Computed values

r2SCAN+rVV10 run on MoTe2 (P-6m2), +1% biaxial strain in the (0001) plane finished: lattice parameter a = 3.577 angstrom, c-axis length = 7.806 angstrom, density = 6.743 g/cm^3, avg. NN distance r_NN = 2.730 angstrom, shortest center-to-vertex distance in the Mo coordination polyhedron = 2.730 angstrom, d_max from Mo to its first coordination shell = 2.730 angstrom [experiment: unstrained MoTe2 (hexagonal, P63/mmc): density 7.7 g/cm³ (298 K)]